Simulation summary

With HSE06, we obtain for RaInO6I [P312] a calculated energy band gap of 3.9 eV.
Calculations on TiNbVW [F-43m] (+0.75% biaxial strain in the (001) plane) with HSE06 (remark: without LO-TO splitting) yield a highest-frequency Γ mode without LO–TO splitting of 227 cm^-1.
With r2SCAN+D3(BJ), we obtain for SrMgZnAl2 [I-4m2] (on the lattice of SrMgZnGa2) an average DOS within approximately ±0.2 eV of the Fermi level of 0.393 states/eV per atom.
With PBEsol, we obtain for HfMoPt4 [Pmmm] a lowest zone-center optical phonon frequency (negative if imaginary) of 74.91 cm^-1.
With PET-OMat-S (machine-learned potential), we obtain for Ti4CN3 [Pmmm] a formation enthalpy of -1.6 eV atom⁻¹.
With AM05, we obtain for Ag3BiSe4 [C2/m] an average DOS within approximately ±0.2 eV of the Fermi level of 0.366 states/eV per atom.
With PET-OMAD-S (machine-learned potential), we obtain for KCu3SSe [P3m1] (remark: without LO-TO splitting) a highest-frequency Γ mode without LO–TO splitting of 411 cm^-1.
Calculations on Sc2GaN3 [I4/mmm] (-1% biaxial strain in the (001) plane) with MACE-MPA-0+D3(BJ) (machine-learned potential) yield a volume per atom of 11 Å³ per atom.